We ran optB88-vdW//rev-vdW-DF2 on cyclo[CH2CH2CH2CH2CHCH] adsorbed on Al-terminated RuAl(100) (remark: the same calculation in rev-vdW-DF2 missed its lab check on binding energies) and found that its harmonic free energy of adsorption at 10 Pa (200 °C) is 0.33 eV, its harmonic free energy of adsorption at 10 Pa (300 °C) is 0.60 eV and its harmonic free energy of adsorption at 10 Pa (400 °C) is 0.87 eV.
We ran ωB97X-D3(BJ) on Ir(Me-amd)(CO)2 + HCl → IrH(Me-amd)Cl(CO)2 (oxidative addition, gas phase) (Me-amd: N,N'-dimethylacetamidinate) and found that its Hirshfeld charge on the Ir in the first reactant is 0.06 e, its Cl-H distance (reacting bond in the second reactant) is 1.28 Å, its Cl-H Mayer bond order (reacting bond in the second reactant) is 0.99 and its Hirshfeld charge on the Cl in the second reactant is -0.13 e.
When CH2CHCHCH2_ads → CH2CHCHCH_ads + H_ads on aluminum-terminated theta-phase CuAl2(001) is calculated with harmonic transition-state theory on optB88-vdW//rev-vdW-DF2 (remark: the same calculation in rev-vdW-DF2 missed its lab check on barriers), the log10 of the forward rate constant in s⁻¹ (200 °C) is -3.4, the log10 of the forward rate constant in s⁻¹ (300 °C) is -0.4, the log10 of the forward rate constant in s⁻¹ (400 °C) is 1.7, the log10 of the backward rate constant in s⁻¹ (300 °C, per site at unit coverages) is 1.9 and the log10 of the reaction probability per collision from the gas (300 °C) is -2.5.
When an O atom (neighbours Zn at 1.98 Å (which has 4 O), In at 2.10 Å (6 O), In at 2.13 Å (6 O), In at 2.51 Å (6 O); H at 2.16 Å; 2.16 Å from the defect) at interstitial H (charge 0; as H on metal; nearest metals Zn at 1.7 Å, In at 2.2 Å, Zn at 2.3 Å, In at 2.6 Å and Zn at 2.9 Å) in non-crystalline In-Zn oxide of metal composition In:Zn = 1:1 is calculated with LAK on r²SCAN geometries (remark: a learned potential made the glass; the structure isn't a minimum in HSE06; this form is never the stable one in HSE06), the net s spin on the atom (in its PAW sphere) is 0.004 electrons and the net p spin on the atom (in its PAW sphere) is 0.137 electrons.
We ran PBEsol ΔSCF on r²SCAN+rVV10 geometries on a surface Si atom (bonded to 2 F and 2 O; 1.5 Å below the surface's top heavy atom) of amorphous SiO2 with 4.1 F atoms/nm² (remark: its lab check passed, but had no case like this; one small patch, and a learned potential made the glass; the surface is metastable, as it has a lower form) and found that its core-level Si 2p3/2 binding energy (from the vacuum level, calibrated to one measured line) is 110.00 eV and its core-level Si 2p3/2 binding-energy shift (relative to the substrate's own line) is 0.75 eV.
When an O atom (bonded to 1 In, 1 Ga and 2 Zn at 1.90 to 2.14 Å) in amorphous phase of In-Ga-Zn-O with 4:2:3 cation stoichiometry (defect-free, quenched sample 3) is calculated with HSE06 on r²SCAN geometries (remark: such values missed their lab check; a learned potential made the glass), the quadrupole coupling C_Q of ¹⁷O is 1.55 MHz.
We ran rev-vdW-DF2 on benzaldehyde adsorbed on bare Ru(0001) (coverage 0.99 per nm², intact) (remark: the same calculation in r2SCAN+rVV10 missed its lab check) and found that its adsorption energy (negative if bound) is -3.41 eV.
When the silicon nitride wet-etch step in which aqueous F⁻ with NH4⁺ breaks the Si-N bond of the model cluster Si(OH)3-N(SiH3)2 (3 further explicit waters, etchant at 1 mol/L, its parts already together, associative path) is calculated with ωB97M-V/SMD//B3LYP-D4 (remark: this method missed its lab check), the electronic energy of the product complex relative to the separated reactants is -61.8 kJ/mol.